Crystal, System, Functional, Remark, IR intensity per cell with the field normal to the surface [km/mol]
α-cristobalite SiO2(101) with 4.9 single silanols per nm², "band of the bend of OH bonded to Si (mixed with the Si-O stretch of OH bonded to Si; motion of the slab's own bonds; the 2nd highest in wavenumber of 3 such; one mode per cell) at the reacting site before the step Hf-O-H* + HfCl4 → Hf-O-HfCl3* + HCl (earlier: HfCl4 binds at O-H and loses Cl as HCl, then H2O replaces the grafted group's Cl with OH, releasing HCl (three times)), 1.6 nm² cell", rev-vdW-DF2, not checked against measurements, 3.1